1. MgV3N (Pm-3m), on the lattice of MgTi3N: DFT-r2SCAN net magnetic moment μ 0.83 Bohr magnetons per atom